compound  case  method  remark  result
RuSi deposition on (110)-oriented, Ru/Si-terminated CsCl-type RuSi by thermal ALD with Ru(CO)5 dosed before SiH2I2  doses: 10 Pa for 2 s then 100 Pa for 10 s, with 5 s purges  a mean-field microkinetic model on rev-vdW-DF2 (worse than guessing on published processes)  this model missed its lab check; growth from the precursor alone may be false; the model has no sink for the precursor's carbon, so any that stays limits growth; some by-products' volatility is assumed; by-products leave only because the model's crowding weakens their binding; unlimited, CVD-like growth from an endless supply of gas, off the film's composition, with solid C favoured  net Ru growth per cycle (100 °C) 1.3 atoms/nm²; net Si growth per cycle (100 °C) 1.9 atoms/nm²; net Ru growth per cycle (200 °C) 260 atoms/nm²; net Si growth per cycle (200 °C) 400 atoms/nm²; net Ru growth per cycle (400 °C) 130000 atoms/nm²; net Si growth per cycle (400 °C) 200000 atoms/nm²
amorphous InGaZnO4  Ga atom (bonded to 4 O; 2.92 Å from the defect) at an O vacancy holding one H (charge +1; as H on metal; the missing O was bonded to 2 Ga and 1 Zn; nearest metals Ga at 1.9 Å, Zn at 2.4 Å, Ga at 2.9 Å, Ga at 3.0 Å and In at 3.5 Å)  r2SCAN  not checked against measurements; a learned potential made the glass; without the cell's charged background, about 0.2 eV higher per unit of positive charge; with the core hole its sign may differ  initial-state Ga 1s binding-energy shift (relative to its element's mean in the defect-free film) 0.06 eV; initial-state Ga 1s binding-energy shift (relative to the same atom without the defect) 0.28 eV
Li substituting for Zn at the 180° domain wall on (11-20) in wurtzite ZnO  the armchair inversion boundary, charge -1, one defect per 116 Å² of wall, wall moving held flat  HSE06 on r²SCAN+rVV10 geometries  not checked against measurements; uncorrected for its images' field, which can attract the wall  barrier for the wall to step through the defect (easier direction) 0.934 eV; barrier for the wall to step through the defect (harder direction) 0.934 eV; highest overall climb for the wall to pass the defect (easier direction) 0.990 eV; highest overall climb for the wall to pass the defect (harder direction) 0.991 eV
isolated neutral He–Pb atom pair  lowest electronic state found, head-on collision, by centre-of-mass energy  scalar-relativistic MP2  not checked against measurements  distance of closest approach (at 300 eV) 0.4948 Å; distance of closest approach (at 1000 eV) 0.313 Å; distance of closest approach (at 3000 eV) 0.1893 Å